{"formula": "AlN (wurtzite), Mg content 4.17% and Zr content 4.17% of cation sites", "case": "fully relaxed, single Al44Mg2Zr2N48 SQS", "xc": "PBEsol", "open-circuit longitudinal sound velocity along the c axis [km s⁻¹]": 10.13}
{"formula": "gallium-doped wurtzite Al0.67Sc0.33N (16.7% of cation sites)", "case": "(0001) film, biaxial strain ε = +2%, one quasi-random cation arrangement in an Al24Sc16Ga8N48 cell", "xc": "r2SCAN+rVV10", "remark": "not checked against measurements", "open-circuit longitudinal sound velocity along the c axis [km s⁻¹]": 8.03}
{"formula": "scandium-doped wurtzite GaN (25% of cation sites)", "case": "(0001) film, biaxial strain ε = 0%, one quasi-random cation arrangement in a Ga36Sc12N48 cell", "xc": "PBEsol", "remark": "not checked against measurements", "open-circuit longitudinal sound velocity along the c axis [km s⁻¹]": 7.16}
{"formula": "yttrium-doped wurtzite Al0.75Sc0.25N (16.7% of cation sites)", "case": "(0001) film, biaxial strain ε = -1%, one quasi-random cation arrangement in an Al28Sc12Y8N48 cell", "xc": "LDA", "remark": "not checked against measurements", "open-circuit longitudinal sound velocity along the c axis [km s⁻¹]": 7.94}
{"formula": "yttrium-doped wurtzite Al0.83Sc0.17N (16.7% of cation sites)", "case": "fully relaxed, single Al32Sc8Y8N48 SQS", "xc": "LDA", "open-circuit longitudinal sound velocity along the c axis [km s⁻¹]": 8.22}
{"formula": "wurtzite AlN with 41.7% Sc on the cation sublattice, the Sc atoms filling neighboring basal planes in turn", "case": "σ = 0, Al28Sc20N48 supercell", "xc": "r2SCAN", "open-circuit longitudinal sound velocity along the c axis [km s⁻¹]": 8.96}
{"formula": "wurtzite Al0.75Sc0.25N:Zr with 6.25% cation-site substitution and 2.08% of cation sites vacant for charge compensation", "case": "(0001) film, biaxial strain ε = 0%, one quasi-random cation arrangement in an Al32Sc12Zr3N48 cell", "xc": "r2SCAN", "remark": "not checked against measurements", "open-circuit longitudinal sound velocity along the c axis [km s⁻¹]": 8.77}
{"formula": "AlN (wurtzite), Zn content 16.7% and Ta content 8.33% of cation sites", "case": "fully relaxed, single Al36Zn8Ta4N48 SQS", "xc": "PBEsol", "open-circuit longitudinal sound velocity along the c axis [km s⁻¹]": 8.45}
{"formula": "boron-doped wurtzite GaN (6.25% of cation sites)", "case": "fully relaxed, single Ga45B3N48 SQS", "xc": "HSE06", "remark": "not checked against measurements", "open-circuit longitudinal sound velocity along the c axis [km s⁻¹]": 8.33}
{"formula": "lanthanum-doped wurtzite GaN (16.7% of cation sites)", "case": "fully relaxed, single Ga40La8N48 SQS", "xc": "r2SCAN", "remark": "not checked against measurements", "open-circuit longitudinal sound velocity along the c axis [km s⁻¹]": 6.84}
{"formula": "wurtzite AlN with Li on 12.5% of the cation sites and Ta on 12.5% of the cation sites", "case": "stress-free, one quasi-random Al36Li6Ta6N48 cell", "xc": "r2SCAN+rVV10", "remark": "the gap is narrow, which makes responses unsure", "open-circuit longitudinal sound velocity along the c axis [km s⁻¹]": 7.15}
{"formula": "boron-doped wurtzite AlN (8.33% of cation sites)", "case": "(0001) film, biaxial strain ε = 0%, one quasi-random cation arrangement in an Al44B4N48 cell", "xc": "r2SCAN", "remark": "not checked against measurements", "open-circuit longitudinal sound velocity along the c axis [km s⁻¹]": 11.23}